DFT results

HSE06 predicts that Sn<sub>2</sub>STe [R-3m] (remark: doubtful: it includes the strain energy of another functional's geometry) has an energy relative to the Amm2 phase of -25.20 meV per atom.
PBEsol gives cubic barium titanate [Pm-3m] an energy relative to the Amm2 phase of 4.00 meV per atom.